Calculated properties

| Crystal | Space group | Case | Theory | Result | expt. |
|---|---|---|---|---|---|
| rhombohedral Al2As5In3 | #160 | - | HSE06 hybrid DFT | lattice constant a 4.196 Å; lattice constant c 51.52 Å; density 4.902 g/cm³; mean distance to the nearest neighbour 2.539 Å; shortest distance from As to its first shell of neighbours 2.451 Å; longest distance from As to its first shell of neighbours 2.649 Å | - |
| cubic MoRuTaW | #216 | - | DFT (PBEsol) | lattice constant a 6.274 Å; density 15.11 g/cm³; mean distance to the nearest neighbour 2.717 Å | - |
| orthorhombic F2Hg | #62 | +3% uniaxial strain along [100] | HSE06 hybrid DFT | lattice constant a 6.058 Å; lattice constant b 3.722 Å; density 9.741 g/cm³; mean distance to the nearest neighbour 2.338 Å; shortest distance from F to its first shell of neighbours 2.334 Å; longest distance from F to its first shell of neighbours 2.428 Å | - |
| tetragonal CuO | #131 | +2.4% uniaxial strain along [001] | r2SCAN meta-GGA | lattice constant a 2.863 Å; lattice constant c 5.249 Å; density 6.139 g/cm³; mean distance to the nearest neighbour 1.942 Å; shortest distance from O to its first shell of neighbours 1.942 Å; longest distance from O to its first shell of neighbours 1.942 Å | unstrained CuO (monoclinic, C2/c): density 6.45 g/cm³ (293 K) |